{"formula": "aluminum nitride (AlN)", "case": "scandium–titanium defect pair (Sc(Al)–Ti(Al)), charge -1, spin 1, about Cs symmetry, nucleus: Al with 4 N at 1.84 to 1.90 Å, 3.16 Å from the atom with the most spin, mean of 2 alike", "xc": "PBEsol on HSE06 geometries", "e²qQ/h of ²⁷Al [MHz]": -3.23, "atomic spin population (Voronoi partitioning) [electrons]": 0.008}
{"formula": "sapphire (Al2O3)", "case": "carbon–germanium defect pair (C(O)–Ge(Al)), charge +1, spin 1, about C1 symmetry, nucleus: Al with 5 O at 1.79 to 1.99 Å and 1 C at 2.19 Å, 2.19 Å from the atom with the most spin", "xc": "DD-PBE0 on HSE06 geometries", "remark": "the sign means little, as η is near 1", "e²qQ/h of ²⁷Al [MHz]": 4.07}